Calculated properties

rev-vdW-DF2 gives L21 GaMnNi2 a total magnetic moment per atom of 1.01 μB per atom. When GaMnNi2 (Fm-3m) is measured, the saturation moment per atom is 1.04 μB (L21, spontaneous magnetisation at 4.2 or 5 K).